DFT results

crystal; space group; system; theory; remark; E_vac − E_F [eV]; experiment
(110)-oriented tetragonal WSi2 surface; -; 6.8 Å thick; GGA-PBE; -; 4.51; WSi2 (I4/mmm): work function = 4.62 eV
(100)-oriented Ag1 Pd3 surface; No. 139; 7.8 Å thick; GGA-PBEsol; -; 5.12; -
WMoGeSi3; Amm2; (010) surface, 4.6 Å film; DFT-LDA; -; 4.67; -
Bi2Te3-type In2Te3; -; two-dimensional (2D) nanosheet, 2-layer stack; GGA-PBE; -; 5.18; -
MnP; Pnma; (001) surface, 5.8 Å film; r²SCAN; doubtful; 5.06; -
Co; -; film with its surfaces parallel to the (111) planes, roughly 8 angstroms thick; AM05; -; 4.91; -
Ni3 S2; -; film with its surfaces parallel to the (10-11) planes, roughly 8 angstroms thick; GGA-PBE; -; 4.63; -
GaAlN2; R-3m; (11-20) surface, 5.9 Å film; GGA-PBE; -; 4.72; -
Fe; -; film with its surfaces parallel to the (110) planes, roughly 14 angstroms thick; GGA-PBEsol; -; 4.97; -
(001)-oriented Co1 Cr1 Si2 surface; No. 4; 9.0 Å thick; GGA-PBEsol; -; 4.02; -
Pt1 Te2; -; substitutional phosphorus impurity at the tellurium site in a sheet, with 7.14% phosphorus; DFT-LDA; doubtful; 4.76; -
Co2GeSi; P21; (100) surface, 13.4 Å film; GGA-PBEsol; -; 4.59; -
As2 Pd1; No. 139; two-dimensional (2D) nanosheet, thickness 1 layer; DFT-LDA; -; 4.72; -
(110)-oriented Co1 Sc1 Te1 surface; No. 216; 6.3 Å thick; GGA-PBEsol; -; 3.59; -
(010)-oriented Hf1 N2 Ti1 Zr2 surface; No. 38; 15.4 Å thick; GGA-PBE; -; 3.37; -
TaN; P-62m; (10-10) surface, 7.5 Å film; AM05; -; 3.84; TaN (phase not stated): work function = 4.3 eV (film, approximate, gate metal)